Computed values

r²SCAN run on intermetallic NaAuPb2 in Cmcm, neutral sodium vacancy finished: change in total cell magnetization due to one vacancy = 0.00 Bohr magnetons
r2SCAN+rVV10 run on zirconium tantalum germanide Zr2TaGe2 in P4/mbm finished: shear modulus = 104 GPa, Young's modulus E = 255 GPa
r2SCAN+rVV10 run on lanthanum copper cadmium arsenide LaCuCdAs2 in P3m1 finished: formation energy from the elements = -0.8 eV per atom
r2SCAN+rVV10 run on alacranite (As8S9), (1 0 -1) facet finished: specific surface energy = 0.2 J m⁻²